Simulation summary

r2SCAN predicts that Cl on O's site in amorphous In-Ga oxide (In:Ga = 1:5) (at an O site originally bonded to Ga at 1.87 Å, Ga at 1.89 Å, In at 2.13 Å, Fermi level at the conduction band minimum, against ½Cl2 and ½O2) (remark: a learned potential made the glass; not checked against measurements; one site in one model; includes a lasting rearrangement of the glass) has an energy required to form the defect in charge state +1 of 1.91 eV and an energy required to form the defect in charge state -1 of 3.04 eV. optB88-vdW//rev-vdW-DF2 gives Ru(PF2) adsorbed on Ru(0001) (remark: the same calculation in rev-vdW-DF2 missed its lab check) a reaction energy to form it from solid ruthenium and gaseous HF, PH₃ and H₂ of -1.49 eV. RPBE//rev-vdW-DF2 gives cyclo[C(CCH₃)CCHCHCH]* on Si-terminated CoSi₂(111) (remark: the same calculation in rev-vdW-DF2 missed its lab check) a formation energy relative to CH₄(g) and H₂(g) of 9.73 eV. DD-PBE0 gives Cl interstitial in amorphous In-Zn-O (In:Zn = 5:1) (site with chloride when q = -1, Cl–In bond lengths 2.64 and 2.92 Å, n-type limit with EF at the CBM, vs. 1/2 Cl₂) (remark: a learned potential made the glass; not checked against measurements; one site in one model) an energy required to form the defect in charge state -1 of -0.07 eV. r2SCAN predicts that interstitial molecular N₂ in amorphous indium zinc oxide (In:Zn = 1:2) (mean of sites neighboring voids, εF at the CBM, chemical potential set by N₂ gas) (remark: a learned potential made the glass; not checked against measurements; without dispersion) has an energy required to form the defect in charge state 0 of 1.28 eV. r2SCAN predicts that self-trapped holes (a peroxide at charge +2) in amorphous InGaZnO4 (on atoms within a few Å of an O site at the top of the valence band, originally bonded to Ga at 1.79 Å, Zn at 1.90 Å, Zn at 2.05 Å, Fermi level at the conduction band minimum, against the perfect film) (remark: a learned potential made the glass; not checked against measurements, and a related check on crystals missed; one site in one model; the holes would rather be in the valence band) has an energy required to form the defect in charge state +2 of 2.89 eV. RPBE//rev-vdW-DF2 gives CHCC on Co/Si-terminated CoSi(100) (remark: the same calculation in rev-vdW-DF2 missed its lab check) a formation energy relative to CH₄(g) and H₂(g) of 5.70 eV. DD-PBE0 predicts that O interstitial in amorphous In-Ga-O (In:Ga = 3:1) (at a site where it rests at charge 0 as a peroxide ion, with O bonded to In at 2.16 Å, In at 2.25 Å, In at 2.45 Å, and O bonded to Ga at 2.01 Å, In at 2.10 Å, Fermi level at the conduction band minimum, against ½O2) (remark: a learned potential made the glass; not checked against measurements, and a related check on crystals missed; a single hole may be bound too weakly; one site in one model; a lower form of another sort isn't counted) has an energy required to form the defect in charge state -1 of 0.63 eV. RPBE//rev-vdW-DF2 predicts that atomic hydrogen adsorbed on iridium (211) with hydrogen preadsorbed at 5.5 atoms/nm² (periodic surface cell of 1.82 square nanometres) (remark: the same calculation in rev-vdW-DF2 missed its lab check on clean surfaces) has a formation energy referenced to gas-phase H₂ of -0.29 eV. rev-vdW-DF2 predicts that SiCl₂F on the Ru/Si-terminated CsCl-type RuSi(110) surface (remark: this method missed its lab check) has a reaction energy of formation from gaseous HF, SiH₄, HCl and H₂ of -4.26 eV. rev-vdW-DF2 gives SiF₂CH₃/RhSi(011) (MnP-type, Si-terminated, axes b < a < c) (remark: this method missed its lab check) a reaction energy of formation from gaseous CH₄, SiH₄, HF and H₂ of -3.30 eV. r2SCAN+rVV10//rev-vdW-DF2 gives SiHOH adsorbed on Si-terminated t-MoSi₂(112) (remark: the same calculation in rev-vdW-DF2 missed its lab check) a formation energy referenced to gas-phase H₂O, SiH₄ and H₂ of -1.44 eV.